Calculated properties

We ran PET-OMAD-S (machine-learned potential) on ScTiSnN (P$\bar{3}$m1, trigonal) and found that its shear modulus (Hill average) is 70.98 GPa, its Young's modulus (Hill average) is 178.0 GPa, its elastic constant C11 is 207.9 GPa, its elastic constant C12 is 77.77 GPa, its elastic constant C13 is 73.65 GPa and its elastic constant C33 is 217.6 GPa.